DFT results

According to r2SCAN, Ag2Na (space group Fd-3m) has a formation energy from the elements of -0.1 eV per atom.
Measurements on B4Y (P4/mbm) find a resistivity of 28.5 μΩ cm. At the r2SCAN level, B4Y (space group P4/mbm) shows a room-temperature resistivity of 18 micro-ohm cm.